tetragonal Sc-Zr-Au compound Sc₂ZrAu₂ (P4/mbm, tetragonal)
functional: r2SCAN
remark: metallic, and in good metals electrons carry most of the heat
B/G ratio: 3.18
P-wave velocity V_P: 4.13 km/s
shear-wave speed c_s: 1.94 km/s
average sound velocity: 2.19 km/s
θ_D: 237 K
minimum lattice thermal conductivity κ_min: 0.59 W/(m K)

monoclinic CuFeAu₂O₆ (copper iron gold oxide) (C2/c, monoclinic)
functional: r2SCAN+U
elastic modulus c11: 256 GPa
elastic modulus c12: 112 GPa
elastic modulus c13: 115 GPa
elastic modulus c22: 153 GPa
elastic modulus c23: 98.9 GPa
elastic modulus c33: 251 GPa

orthorhombic SrPt₃P (strontium platinum phosphide) (Cmcm, orthorhombic)
functional: r2SCAN
Im ε_inter at ħω = 3 eV: 12
Im ε_inter at ħω = 5 eV: 6.0

trigonal RbKMnCl₆ (rubidium potassium manganese chloride) (P312, trigonal)
functional: r2SCAN+U+rVV10
effective mass of electrons in the (001) plane: 13 m_e
electron effective mass along the c axis: 5.6 m_e

SrPd4Sn2 (P42/mnm)
functional: r2SCAN
mean Bader charge on strontium atoms: 1.38 e
mean Bader charge on palladium atoms: -0.50 e
mean Bader charge on tin atoms: 0.31 e

orthorhombic La₄SbTe₃ (Cmmm, orthorhombic)
functional: r2SCAN+rVV10
Fermi-level density of states: 0.54 per eV per atom

triclinic NiV₂O₄(SeO₃)₂ (P-1, triclinic)
functional: r2SCAN+U
EFG V_zz (Ni): 2.13 ×10²¹ V/m²
(V_xx − V_yy)/V_zz at the Ni site: 0.06
magnitude of the Ni quadrupole coupling constant: 8.33 MHz
Ni NQR frequency ν_NQR (highest line): 4.17 MHz
EFG V_zz (V): 4.82 ×10²¹ V/m²
(V_xx − V_yy)/V_zz at the V site: 0.82

cubic Y-Pd-Zn compound Y₄Pd₁₂Zn (Im-3m, cubic)
functional: r2SCAN
Fermi-level density of states: 0.14 per eV per atom

orthorhombic Pd₃In₂P (palladium indium phosphide) (Cmcm, orthorhombic)
functional: r2SCAN
real permittivity ε′ at 633 nm: -4.4
Im(ε) at 633 nm: 19

rhombohedral Na₄Ce₃HoS₈ (sodium cerium holmium sulfide) (R-3m, rhombohedral)
functional: r2SCAN
cell volume per atom: 24.3 Å3/atom

orthorhombic CuInTiSe₂S (Cmcm, orthorhombic)
functional: r2SCAN
occupation n_3d per Cu atom: 9.6
E_F-referenced center of mass of the occupied Cu 3d partial DOS: -3.05 eV
occupation n_5s per In atom: 1.7
E_F-referenced center of mass of the occupied In 5s partial DOS: -3.66 eV
occupation n_5p per In atom: 1.1
occupation n_3d per Ti atom: 2.7

tetragonal Pu₂MgGe₂ (plutonium magnesium germanide) (P4/mbm, tetragonal)
functional: r2SCAN
occupation n_6d per Pu atom: 2.5
E_F-referenced center of mass of the occupied Pu 6d partial DOS: -2.42 eV
occupation n_5f per Pu atom: 5.3
E_F-referenced center of mass of the occupied Pu 5f partial DOS: -0.98 eV
occupation n_4s per Ge atom: 1.2
E_F-referenced center of mass of the occupied Ge 4s partial DOS: -8.36 eV

Ca2LaCu2Al7 (R-3m)
functional: r2SCAN
resistivity × MFP, worst axis: 28.3 ×10⁻¹⁶ Ω m²

NiRhF6 (R-3)
functional: r2SCAN+U
cell volume per atom: 11.9 Å3/atom

C2N3S3 (P21/c)
functional: r2SCAN+rVV10
band gap pressure coefficient: -185 meV/GPa
calculated V(dE_g/dV): 2.54 eV
calculated dE_g^dir/d ln V: 2.66 eV
d ln M/d ln V: 2.03
bulk modulus (K): 13.7 GPa

tetragonal Mg-Zr-Cu compound MgZr₂Cu₂ (P4/mbm, tetragonal)
functional: r2SCAN
mean Bader charge on magnesium atoms: 1.39 e
mean Bader charge on zirconium atoms: 1.18 e
mean Bader charge on copper atoms: -1.87 e

monoclinic Pb(N₃)Cl (P2₁/m, monoclinic)
functional: r2SCAN
energy separation between the two highest valence bands: 0.00 eV

orthorhombic NaCaVO₄ (sodium calcium vanadium oxide) (Cmcm, orthorhombic)
functional: r2SCAN
elastic modulus c44: 38.1 GPa
elastic modulus c55: 44.3 GPa
elastic modulus c66: 19.4 GPa

hexagonal Tm₅Zr₃Ni₁₆As₁₂ (thulium zirconium nickel arsenide) (P-62m, hexagonal)
functional: r2SCAN
E_F-referenced center of mass of the occupied As 4s partial DOS: -12.51 eV
occupation n_4p per As atom: 3.9
E_F-referenced center of mass of the occupied As 4p partial DOS: -4.79 eV

rhombohedral Mg₂Pd₄AuSb (magnesium palladium gold antimonide) (R-3m, rhombohedral)
functional: r2SCAN
Fermi-level density of states: 0.35 per eV per atom

NbRu3Ga2 (P4/mmm)
functional: r2SCAN
bare Drude plasma energy: 4.57 eV
lowest unscreened intraband plasma energy over electric-field directions: 4.04 eV
lowest-energy plasmon: 21.47 eV
solar energy absorption of an opaque layer: 47 %
visible light transmission (VLT) through a 10 nm film: 16 %
width of the hyperbolic frequency range: 0.00 eV

rhombohedral PtTi₃S₈ (platinum titanium sulfide) (R-3m, rhombohedral)
functional: r2SCAN+rVV10
calculated minimum direct band gap: 0.31 eV
calculated E_g (with SOC): 0.25 eV

orthorhombic AuScGeS₃ (Cmcm, orthorhombic)
functional: r2SCAN
modulus of rigidity: 29.4 GPa
elastic modulus: 75.2 GPa
Poisson's ratio (μ): 0.28
volumetric mass density: 5.45 g/cm³
bulk modulus (K): 52.6 GPa
universal anisotropic index: 1.4

monoclinic BaPbCr₂O₈ (barium lead chromium oxide) (C2/m, monoclinic)
functional: HSE06
calculated minimum direct band gap: 3.54 eV
calculated E_g (with SOC): 3.26 eV
calculated direct gap E_g,dir with spin-orbit coupling included: 3.44 eV

tetragonal Ba₁₀NiTi₈NbO₃₀ (I4/mmm, tetragonal)
functional: r2SCAN+U
Ba 5d projected DOS at the Fermi level (states/eV per Ba atom): 0.007
Ni 3d projected DOS at the Fermi level (states/eV per Ni atom): 0.17
Ti 3d projected DOS at the Fermi level (states/eV per Ti atom): 0.001
Nb 4d projected DOS at the Fermi level (states/eV per Nb atom): 0.017
O 2p projected DOS at the Fermi level (states/eV per O atom): 0.17

FeRh5In4 (P4/mmm)
functional: r2SCAN
elastic modulus c11: 263 GPa
elastic modulus c12: 118 GPa
elastic modulus c13: 158 GPa
elastic modulus c33: 215 GPa
elastic modulus c44: 93.3 GPa
elastic modulus c66: 84.8 GPa

monoclinic NaSrTaS₄ (sodium strontium tantalum sulfide) (P2₁/m, monoclinic)
functional: HSE06
calculated minimum direct band gap: 3.23 eV
calculated E_g (with SOC): 3.17 eV
calculated direct gap E_g,dir with spin-orbit coupling included: 3.23 eV

Sc2ZrP3 (Pnma)
functional: r2SCAN
absorption cross section per particle volume (C_abs/V) for a small sphere immersed in water, 400 to 700 nm: 12 μm²/μm³
absorption cross section per particle volume (C_abs/V) for a small sphere immersed in water, 700 to 1350 nm: 11 μm²/μm³

Sc5Ir2Sn4 (Pbam)
functional: r2SCAN
minimum Sc–Ir interatomic distance: 2.67 Å
minimum Ir–Sn interatomic distance: 2.82 Å
minimum Sc–Sn interatomic distance: 3.04 Å

orthorhombic Fe-Sn compound Fe₂Sn (Pnma, orthorhombic)
functional: r2SCAN
Fermi-level density of states: 0.75 per eV per atom

double perovskite He₂CaZrF₆
functional: r2SCAN shifted to the HSE06 gap
photon energy hν at the 10 per micron onset of direct absorption: 9.72 eV
589 nm absorption coefficient due to k-conserving transitions: 0.00 per μm
photovoltaic efficiency limit of a 0.5 μm film from direct optical transitions: 0.0 %

cubic Sr-Ag-In compound SrAg₄In (F-43m, cubic)
functional: r2SCAN
bulk modulus B_0: 68 GPa